Calculated properties

| compound | case | functional | remark | vertical photoionization energy (electron release from charge -3) [eV] |
|---|---|---|---|---|
| monoclinic hafnia | defect pair of a substitutional Si impurity at the Hf site and a substitutional W impurity at the Hf site, spin-polarized, total moment 2 μB at charge state -2 and 1 μB at charge state -3, not the lowest-energy structure but a metastable one at charge state -2 | r2SCAN meta-GGA | the pair isn't bound at some charges; one charge would lose its carrier to a band; such energies were too low in their lab check | 0.69 |